Simulation summary

## cubic ordered Ta$_{0.25}$Nb$_{0.75}$ (Fm$\bar{3}$m)
PBE results
lowest optical phonon at the zone centre (negative if imaginary): 144.4 cm⁻¹

## orthorhombic Na$_2$PdAs$_2$ (Cmcm)
PET-MAD-S 1.6+D3(BJ) (machine-learned potential) results
lowest optical phonon at the zone centre (negative if imaginary): 15.12 cm⁻¹

## CdSnTe3 (R3m)
PET-OMat-S (machine-learned potential) results
lowest optical phonon at the zone centre (negative if imaginary): 27.31 cm⁻¹

## AgAlCl4 (C2/m)
PBE+D3(BJ) results
lowest optical phonon at the zone centre (negative if imaginary): 39.87 cm⁻¹